We ran GGA-PBEsol on tetragonal ThSb2 (space group P4/nmm) ((110) plane strained biaxially by +1.5%) and found that its lattice strain Δd/d0 of the (110) planes is -0.720 %. When tetragonal Pb2ZrTiO6 (space group P4mm) ((110) plane strained biaxially by +1.2%) is calculated with GGA-PBEsol, the lattice strain Δd/d0 of the (110) planes is -0.844 %. When tetragonal HfTiZr2O8 (space group I-42m) ((110) plane strained biaxially by +1.5%) is calculated with GGA-PBE, the lattice strain Δd/d0 of the (110) planes is -1.911 %. When tetragonal Ca3Hg2 (space group P4/mbm) ((110) plane strained biaxially by +1.5%) is calculated with GGA-PBE, the lattice strain Δd/d0 of the (110) planes is -1.430 %.